Q: What does HSE06@PBE give for a free-standing 2D crystal of Mo₃SeS₂Te₃ (remark: doubtful)?
A: The electron affinity is 3.08 eV.

Q: What does LDA give for ordered Sc₀.₅Al₀.₅N(112̄0) surface in P3m1 (8.3 Å film) (remark: doubtful: it includes the strain energy of another functional's geometry)?
A: The E_surf is 1.71 J m-2.

Q: What does LDA give for a (110) film of ScTaGaAl (about 7 Å thick (on the ordered crystal's own axes))?
A: The work function φ is 4.26 eV.

Q: What does B3LYP give for neutral Ga on the In site (Ga_In) in InGaAlSb₃ in Imm2 (30-atom cell)?
A: The calculated width of the largest electronic gap close to EF is 1.402 eV and the calculated energy gap between occupied and unoccupied states is 1.402 eV.